Calculated properties

Calculations on an In atom (bonded to 5 O; 3.06 Å from the defect) at an O vacancy holding two H (charge +2; as one H on metal and a hydroxyl; the missing O was bonded to 3 In; nearest metals In at 2.0 Å, In at 2.1 Å, In at 2.3 Å, Zn at 3.1 Å and In at 3.2 Å) in am-InGaZnO4 with HSE06 on r2SCAN geometries (remark: such values missed their lab check, which had only other elements; a learned potential made the glass) yield a ¹¹⁵In nuclear quadrupole coupling constant (C_Q) of 308 MHz. With r2SCAN on r2SCAN+rVV10 geometries, we obtain for a B atom (bonded to 3 H) of gaseous borane (BH3) (isolated molecule) a ground-state Bader charge of B of 1.85 e and a Bader charge of B with the core hole (hole charge included) of 0.08 e. With rev-vdW-DF2 on r2SCAN+rVV10 geometries, we obtain for one Xe atom in a-SiCN:H (21 at.% H, Si46N32C26H28) (at one cell's lowest site, centred 2.35 Å from the nearest atom of the undisturbed glass, closest contact Xe to H 2.54 Å) (remark: not checked against measurements; the glass is a bond-switching model) an energy of solution from the gas phase (negative if energetically favourable) of 0.35 eV. Calculations on the gas-phase dissociative electron attachment e⁻ + NbO2(OH) → NbO2⁻ + OH with CCSD(T)//ωB97X-D3(BJ) (remark: not checked against measurements; some of this molecule's thresholds have a large triples correction) yield a thermochemical reaction threshold ΔE(0 K) of 3.08 eV. With r2SCAN+rVV10, we obtain for a single W adatom at an A step (with a square microfacet) of Pt(111) (remark: this method missed its lab check on barriers; the adatom is metastable, as it's lower once it enters or rearranges the surface; the slab's magnetism may be an artefact) an Ea for step descent by hopping (initial state at the upper step edge) of 1.222 eV and an Ea for step descent by exchange (initial state at the upper step edge) of 0.017 eV. With optB86b-vdW on r2SCAN geometries, we obtain for Si migration by the vacancy mechanism in NbN in P-6m2 (on N's site, paired with a vacancy of N) (remark: the same calculation in r2SCAN missed its lab check) an Ea for diffusion at constant cv of 3.04 eV. Calculations on PtF* on Si-terminated PtSi(011) (setting with b < a < c) with rev-vdW-DF2 (remark: this method missed its lab check; some starts fell apart, so it may be short-lived) yield an E_form (ref. Pt(s), HF(g), H2(g)) of 0.31 eV. With r2SCAN+rVV10 on rev-vdW-DF2 geometries, we obtain for an ordered monolayer of the alkyne C6H10 (Si-H* + R-C≡CH → Si-CH=CHR*, R = butyl) on H-terminated Si(111) (one H per surface Si atom) (3.13 molecules per nm², 2 per cell) (remark: not checked against measurements) a reaction energy per molecule relative to the uncoated surface and gas-phase molecules (negative = favorable) of -2.34 eV. Calculations on a free-standing rutile (P42/mnm) SnO2(100) slab with 6 cation layers (2×1 cell, with 1 × (O replaced by 2 Cl) on each face per 30 Å² cell) with one-shot HSE06 on r2SCAN+rVV10 orbitals and geometries (remark: not checked against measurements; a one-shot gap may be too wide; the k-mesh can miss a band edge) yield a depth of the conduction band minimum below the vacuum level, averaged over both faces of 6.37 eV and a theoretical band-gap energy (counting any surface states) of 2.25 eV. Calculations on F trapped at a vacancy of Sc in scandium trialuminide in Pm-3m, cubic (F next to 3 Al, including the vacancy's formation, F taken from F2 gas, removed Sc referred to the pure element) with r²SCAN (remark: not checked against measurements) yield an energy of solution ΔE_sol (ZPE not included) of -0.54 eV and a ZPE-corrected solution energy of -0.52 eV. Calculations on an O vacancy in amorphous In-Ga oxide (In:Ga = 3:1) with HSE06 (relaxed in HSE06) (remark: a learned potential made the glass; not checked against measurements; the RPA puts such levels lower in energy; leaves out sites that trap nothing; some of its traps are shallow in r2SCAN, and may ionise in a larger cell) yield a standard deviation over sites of the Fermi level at which charge states +2 and 0 have equal formation energy of 0.32 eV, a transition energy E(+2/0), standard deviation over sites, after any downhill jump in each charge state of 0.35 eV and a σ of ε(+2/0) over sites, both charges on the same site of 0.28 eV. With r²SCAN, we obtain for Ga2O3 in C2/m (β-gallia-type structure, axes b < c < a, β = 104°, in tension along [100], other stresses relaxed) (remark: not checked against measurements) a critical engineering strain εc at peak tensile stress of 10 %.